Computed values

B atom transfer from adsorbed BBB to the Si-terminated (112) surface of tetragonal WSi₂, leaving B2*
functional: rev-vdW-DF2
remark: this method missed its lab check; the surface itself rearranges; a lower path, on which other bonds change too, may exist; only an estimate, as no saddle converged
forward activation barrier from the adsorbed reactant: 1.12 eV

surface reaction BCl(ads) → B(ads) + Cl(ads) on Mo(110)
functional: r2SCAN+rVV10//rev-vdW-DF2
remark: the same calculation in rev-vdW-DF2 missed its lab check
forward activation barrier from the adsorbed reactant: 0.32 eV

the reaction Rh(cod)(Cp)* → Rh(Cp)* + cod* on Rh(111) precovered with 3.8 NH per nm², 1.57 nm² cell, cod: 1,5-cyclooctadiene
functional: optB88-vdW//rev-vdW-DF2
remark: the same calculation in rev-vdW-DF2 missed its lab check on clean surfaces' barriers; DFT didn't follow the whole path
forward activation barrier from the adsorbed reactant: 1.97 eV
Ea,app (from the gas-phase reactant): 0.77 eV

reaction Ru(PhEt)(chd)* → Ru(cyclo[CH2CHCHCHCHCH])(PhEt)* + H* on Ru(0001), PhEt: ethylbenzene, chd: 1,3-cyclohexadiene
functional: RPBE//rev-vdW-DF2
remark: the reactant is unbound in this method, so this means little
forward activation barrier from the adsorbed reactant: 0.51 eV

the reaction Al(CH3CH(CH2)CH3)(EtCp)* → Al(CH3CH(CH2)CH3)* + (EtCp)* on Al/Ir-terminated IrAl(110)
functional: rev-vdW-DF2
remark: this method missed its lab check
forward activation barrier from the adsorbed reactant: 0.27 eV

the reaction BOC(CH3)(CHC(CH3)(O))* → acac* + B* on Ir(111), acac: acetylacetonate
functional: optB88-vdW//rev-vdW-DF2
remark: the same calculation in rev-vdW-DF2 missed its lab check
forward activation barrier from the adsorbed reactant: 1.66 eV

reaction Mo(CO)* → Mo* + CO* on Si-terminated hexagonal MoSi2(10-11)
functional: rev-vdW-DF2
remark: this method missed its lab check; an earlier saddle may be higher
forward activation barrier from the adsorbed reactant: 1.29 eV

CH₃CH(CH₃)NCHCHNC(CH)CH₃(a) → CH₃C(CH)NCHCHNC(CH₃)CH₃(a) + H(a) on NiAl(110)-Al/Ni
functional: r2SCAN+rVV10//rev-vdW-DF2
remark: the same calculation in rev-vdW-DF2 missed its lab check
forward activation barrier from the adsorbed reactant: 1.01 eV

H₂* cracking to 2 atomic H* on a HfN(100) slab with an Hf/N mixed termination
functional: rev-vdW-DF2
remark: this method missed its lab check; the program warned about an electronic state
forward activation barrier from the adsorbed reactant: 0.58 eV
Ea,app (from the gas-phase reactant): 0.42 eV

fragmentation Ta(HBr)(NH)(a) → Ta(NH)(a) + HBr(a) on (101̄1)-oriented ε-TaN with nitrogen termination
functional: rev-vdW-DF2
remark: this method missed its lab check
forward activation barrier from the adsorbed reactant: 0.15 eV

H loss from Ti(CH₃)₂* to give Ti(CH₂)(CH₃)* and H* on Si-terminated C49-TiSi₂(021) (a axis shortest, b axis longest)
functional: r2SCAN+rVV10//rev-vdW-DF2
remark: the same calculation in rev-vdW-DF2 missed its lab check; a bond is so stretched that an adsorbate may be little more than its pieces; the barrier may be far too high, as the path may not begin at the reactant's lowest pose
forward activation barrier from the adsorbed reactant: 0.78 eV

CH₂OH(a) → CHOH(a) + H(a) on CoSi₂(110)-Co/Si
functional: RPBE//rev-vdW-DF2
forward activation barrier from the adsorbed reactant: 0.65 eV